| compound | symmetry | theory | result | measured |
|---|---|---|---|---|
| Sb2O2(SO4) | P21212 | r2SCAN+rVV10 shifted to the HSE06 gap | n_∞ 1.91; ion-clamped dielectric constant 3.65; RI at 589 nm 1.95; static electronic birefringence 0.062; Δn at 589 nm 0.071; ν_d 31 | - |
| Cs3SrAg2(SCN)7 | I-42m | r2SCAN shifted to the HSE06 gap | n_∞ 1.84; ion-clamped dielectric constant 3.38; RI at 589 nm 1.89; static electronic birefringence 0.132; Δn at 589 nm 0.149; ν_d 24 | - |
| Pu2(CN2)3 | C2/m | r2SCAN shifted to the HSE06 gap | n_∞ 2.14; ion-clamped dielectric constant 4.58; RI at 589 nm 2.24; static electronic birefringence 0.720; Δn at 589 nm 0.842; energy at which direct absorption first reaches 1 per micrometre 2.76 eV | - |
| bismuth selenochloride (BiSeCl) | Pnma | r2SCAN+rVV10 shifted to the HSE06 gap | n_∞ 2.91; ion-clamped dielectric constant 8.45; RI at 589 nm 3.23; static electronic birefringence 0.234; Δn at 589 nm 0.302; energy at which direct absorption first reaches 1 per micrometre 2.58 eV | - |
| K3TaPoSe3 | R3m | r2SCAN shifted to the HSE06 gap+SOC | n_∞ 2.24; ion-clamped dielectric constant 5.04; RI at 589 nm 2.55; static electronic birefringence 0.058; Δn at 589 nm 0.183; energy at which direct absorption first reaches 1 per micrometre 2.22 eV | - |
| uranyl tellurite (UTeO5) | Pbcm | r2SCAN shifted to the HSE06 gap+SOC | n_∞ 2.11; ion-clamped dielectric constant 4.43; RI at 589 nm 2.16; static electronic birefringence 0.114; Δn at 589 nm 0.134; ν_d 27 | UTeO5 (schmitterite): refractive index 2.05 (single crystal, at 589 nm, middle principal value) |
| C12H12BiI3N2 | P-1 | r2SCAN+rVV10 shifted to the HSE06 gap | n_∞ 2.00; ion-clamped dielectric constant 3.98; RI at 589 nm 2.09; static electronic birefringence 0.194; Δn at 589 nm 0.246; ν_d 13 | - |
| Li4TlSbO6 | C2 | r2SCAN shifted to the HSE06 gap | n_∞ 1.91; ion-clamped dielectric constant 3.64; RI at 589 nm 1.95; static electronic birefringence 0.062; Δn at 589 nm 0.067; ν_d 29 | - |
| SrZnSbF | P4/nmm | r2SCAN shifted to the HSE06 gap | n_∞ 2.91; ion-clamped dielectric constant 8.48; RI at 589 nm 3.36; static electronic birefringence 0.302; Δn at 589 nm 0.578; energy at which direct absorption first reaches 1 per micrometre 2.63 eV | - |
| C13H10N4S | C2/c | r2SCAN+rVV10 shifted to the HSE06 gap | n_∞ 1.90; ion-clamped dielectric constant 3.60; RI at 589 nm 2.03; static electronic birefringence 0.356; Δn at 589 nm 0.519; energy at which direct absorption first reaches 1 per micrometre 2.28 eV | - |
| C2H9GeNO | Pnma | r2SCAN+rVV10 shifted to the HSE06 gap | n_∞ 1.61; ion-clamped dielectric constant 2.58; RI at 589 nm 1.63; static electronic birefringence 0.054; Δn at 589 nm 0.057; ν_d 48 | - |
| CsLiPuCl5 | C2/c | r2SCAN+rVV10 shifted to the HSE06 gap | n_∞ 1.61; ion-clamped dielectric constant 2.60; RI at 589 nm 1.63; static electronic birefringence 0.018; Δn at 589 nm 0.017; ν_d 44 | - |
| CrW3O12 | P1 | r2SCAN shifted to the HSE06 gap | n_∞ 2.38; ion-clamped dielectric constant 5.67; RI at 589 nm 2.53; static electronic birefringence 0.172; Δn at 589 nm 0.207; ν_d 11 | - |
| C9H7BrCuN3O2 | P-1 | r2SCAN+rVV10 shifted to the HSE06 gap | n_∞ 1.92; ion-clamped dielectric constant 3.70; RI at 589 nm 2.05; static electronic birefringence 0.512; Δn at 589 nm 0.689; energy at which direct absorption first reaches 1 per micrometre 2.31 eV | - |
| CeAg2HgCl8 | P2/m | r2SCAN+rVV10 shifted to the HSE06 gap | n_∞ 2.13; ion-clamped dielectric constant 4.54; RI at 589 nm 2.61; static electronic birefringence 0.152; Δn at 589 nm 0.532; energy at which direct absorption first reaches 1 per micrometre 2.11 eV | - |
| AgCuTiSe3 | P21/m | r2SCAN shifted to the HSE06 gap | n_∞ 3.73; ion-clamped dielectric constant 13.9; RI at 589 nm 3.98; static electronic birefringence 0.788; Δn at 589 nm 0.922; energy at which direct absorption first reaches 1 per micrometre 0.88 eV | - |
| C38H34Br2P2Pd | P-1 | r2SCAN+rVV10 shifted to the HSE06 gap | n_∞ 1.86; ion-clamped dielectric constant 3.47; RI at 589 nm 1.93; static electronic birefringence 0.033; Δn at 589 nm 0.044; ν_d 17 | - |
| cubic double perovskite Cs2BiCuBr6 | - | r2SCAN shifted to the HSE06 gap+SOC | n_∞ 2.39; ion-clamped dielectric constant 5.71; RI at 589 nm 3.01; energy at which direct absorption first reaches 1 per micrometre 2.19 eV; computed absorption onset energy minus bandgap 0.72 eV; energy at which direct absorption first reaches 10 per micrometre 2.41 eV | - |
| CsBa2VCl8 | P2/m | r2SCAN+U+rVV10 shifted to the HSE06 gap | n_∞ 1.73; ion-clamped dielectric constant 3.00; RI at 589 nm 1.76; static electronic birefringence 0.027; Δn at 589 nm 0.028; ν_d 30 | - |
| C8H12CuN2O8S2 | P21/c | r2SCAN+rVV10 shifted to the HSE06 gap | n_∞ 1.71; ion-clamped dielectric constant 2.92; RI at 589 nm 1.74; static electronic birefringence 0.233; Δn at 589 nm 0.248; ν_d 38 | - |
| CaV2(HPO4)(PO4)2 | P21/c | r2SCAN+U shifted to the HSE06 gap | n_∞ 1.76; ion-clamped dielectric constant 3.10; RI at 589 nm 1.79; static electronic birefringence 0.065; Δn at 589 nm 0.081; ν_d 23 | - |
| Sn2PoS6 | P-31m | r2SCAN shifted to the HSE06 gap+SOC | n_∞ 3.11; ion-clamped dielectric constant 9.66; RI at 589 nm 4.13; static electronic birefringence 0.336; Δn at 589 nm 0.701; energy at which direct absorption first reaches 1 per micrometre 1.75 eV | - |
| LaAmZr2O7 | Imma | r2SCAN shifted to the HSE06 gap | n_∞ 1.99; ion-clamped dielectric constant 3.98; RI at 589 nm 2.03; static electronic birefringence 0.035; Δn at 589 nm 0.048; ν_d 37 | - |
| C6H12N2NiO6 | P21 | r2SCAN+U+rVV10 shifted to the HSE06 gap | n_∞ 1.62; ion-clamped dielectric constant 2.62; RI at 589 nm 1.63; static electronic birefringence 0.097; Δn at 589 nm 0.105; ν_d 58 | - |